{"formula": "TaW3S6Te2", "sg": "P3m1", "case": "+0.75% uniaxial strain along [1-100]", "xc": "PBE+D3(BJ)", "⟨ε_⊥⟩ [%]": -0.205}